DFT results

LaYAg2Sn2 in P3m1; hybrid DFT (HSE06); calculated Eg (with SOC) 0.00 eV
Sr3Au8Bi in R3m; DFT (r2SCAN); average volume per atom 22.6 A^3/atom
LaPt6Ga4 in P-6m2; DFT (r2SCAN); mean Bader atomic volume of lanthanum 20.0 Å3; mean Bader atomic volume of platinum 19.8 Å3; mean Bader atomic volume of gallium 11.4 Å3
Ca6IrAg5 in Cmmm; DFT (r2SCAN); ε2 at 3 eV excluding the intraband (Drude) term 4.7; ε2 at 5 eV excluding the intraband (Drude) term 4.4
Rb2NbSe3 in P-1; r²SCAN+rVV10; calculated lowest direct bandgap 1.35 eV
BaPt(AsO4)2 in C2/m; DFT (r2SCAN); elastic constant C11 89.3 GPa; elastic constant C12 35.0 GPa; elastic constant C13 33.6 GPa; elastic constant C22 188 GPa; elastic constant C23 69.9 GPa; elastic constant C33 109 GPa
Mg2ZrZn in Pmmm; DFT (r2SCAN); E_form -0.08 eV atom⁻¹
Rb2ZrMo3O12 in C2/c; hybrid DFT (HSE06); calculated lowest direct bandgap 5.07 eV; calculated Eg (with SOC) 5.06 eV
MoPd in Pmma; DFT (r2SCAN); dNN(Mo–Mo) 2.72 Å; dNN(Pd–Pd) 2.72 Å
Sr2Ir3CuGa4 in P-4m2; DFT (r2SCAN); Sr-4d N(EF) per eV per Sr atom 0.31; Ir-5d N(EF) per eV per Ir atom 0.49; Cu-3d N(EF) per eV per Cu atom 0.12; Ga-4s N(EF) per eV per Ga atom 0.058; Ga-4p N(EF) per eV per Ga atom 0.39
BaAuIn2Sn in I4mm; DFT (r2SCAN); reflectance dip wavelength 520 nm; reflectance at the dip minimum 56 %
Zr3Fe2Co in P4/mmm; DFT (r2SCAN); mean Bader atomic volume of zirconium 14.5 Å3; mean Bader atomic volume of iron 18.3 Å3; mean Bader atomic volume of cobalt 18.5 Å3
C11H12O5S in P-1; r²SCAN+rVV10; n(C 2p) per atom summed over filled states 2.8; centroid of the occupied C 2p PDOS (E_VBM = 0) -4.48 eV; n(H 1s) per atom summed over filled states 0.6; centroid of the occupied H 1s PDOS (E_VBM = 0) -5.12 eV; n(O 2p) per atom summed over filled states 4.7; centroid of the occupied O 2p PDOS (E_VBM = 0) -3.22 eV
SrRh2Zn9 in I41/amd; DFT (r2SCAN); optical reflectivity R at 450 nm 60 %; optical reflectivity R at 550 nm 60 %; optical reflectivity R at 633 nm 62 %; optical reflectivity R at 650 nm 63 %
K2NiPd3F12 in P1; hybrid DFT (HSE06); calculated lowest direct bandgap 2.42 eV
CaMg8Rh4 in I4/mmm; DFT (r2SCAN); distance between the nearest magnesium and rhodium atoms 2.71 Å; distance between the nearest calcium and magnesium atoms 2.99 Å
HfPd6Cu2 in C2/m; DFT (r2SCAN); distance between the nearest hafnium and palladium atoms 2.64 Å; distance between the nearest palladium and copper atoms 2.65 Å
LiN3O4·2H2O in C2/c; r²SCAN+rVV10; mean Bader atomic volume of lithium 3.0 Å3; mean Bader atomic volume of nitrogen 7.5 Å3; mean Bader atomic volume of hydrogen 2.0 Å3; mean Bader atomic volume of oxygen 15.9 Å3
BaCaZnBi2 in Cmc21; r²SCAN+rVV10; K/μ 1.59; compressional wave velocity 3.18 km/s; transverse acoustic velocity 1.86 km/s; vm 2.06 km/s; Debye temperature TD 192 K; minimum lattice thermal conductivity κ_min 0.38 W/m-K
pyrite-type PtSb2 in Pa-3; DFT (r2SCAN); solar absorptance of an opaque sample 45 %; T_lum (film thickness 10 nm) 11 %; mean interband ε″ (800–2500 nm) 14
CaLaYAg in P4mm; DFT (r2SCAN); distance between the nearest yttrium and silver atoms 3.09 Å; distance between the nearest calcium and silver atoms 3.24 Å; dNN(La–La) 3.68 Å
La3Au2N in Cmcm; DFT (r2SCAN); ε1 at 633 nm -3.7; optical dielectric constant (imaginary part, 633 nm) 8.8
CoHf3Se6 in R-3; DFT (r2SCAN); calculated electronic band gap 0.00 eV
Ti2Ge in Pnma; DFT (r2SCAN); Ti-3d N(EF) per eV per Ti atom 0.66; Ge-4s N(EF) per eV per Ge atom 0.005; Ge-4p N(EF) per eV per Ge atom 0.072
Ca2NiGa in R3m; r²SCAN+rVV10; L* (CIELAB colour) 81; CIELAB red-green coordinate a* -1; CIE 1976 b* coordinate 1; chroma (C*ab) 2
Sc2Cl3 in C2/m; r²SCAN+rVV10; effective mass of electrons along the crystallographic b axis 1.6 mₑ; electron effective mass at 15° from the c axis 3.8 mₑ; CB effective mass me* at 15° from the a* direction 6.3 mₑ
Ba2PaP3 in C2/m; hybrid DFT (HSE06); calculated electronic band gap 1.16 eV
MnGaGe in I4/mmm; DFT (r2SCAN); calculated electronic band gap 0.00 eV
La2NiSn in Pnma; DFT (r2SCAN); ε2 at 0.5 eV excluding the intraband (Drude) term 35; ε2 at 0.75 eV excluding the intraband (Drude) term 33; ε2 at 1 eV excluding the intraband (Drude) term 30; ε2 at 1.25 eV excluding the intraband (Drude) term 27; ε2 at 1.5 eV excluding the intraband (Drude) term 24; ε2 at 2 eV excluding the intraband (Drude) term 18
NdP5O14 in P21/c; DFT (r2SCAN) (remark: 4f levels left out); energy above the hull (EAH) 0.0 meV per atom; ρ 3.35 g/cm3 [experimental value: density = 3.5 g/cm³ (monoclinic I)]
BaCu2SbAs in P4/nmm; DFT (r2SCAN); n(Sb 5p) per atom summed over filled states 4.4; centre of gravity of the occupied Sb 5p states with respect to the Fermi energy -2.66 eV; n(As 4s) per atom summed over filled states 1.8; centre of gravity of the occupied As 4s states with respect to the Fermi energy -10.83 eV; n(As 4p) per atom summed over filled states 4.0; centre of gravity of the occupied As 4p states with respect to the Fermi energy -3.12 eV
Ca3Mg4Rh4 in Immm; DFT (r2SCAN); bare Drude plasma energy 3.47 eV; lowest unscreened intraband plasma energy over electric-field directions 2.94 eV; first (lowest) plasmon energy 7.52 eV; −Re(ε)/Im(ε) at a wavelength of 633 nm 0.24; solar absorptance of an opaque sample 39 %; T_lum (film thickness 10 nm) 28 %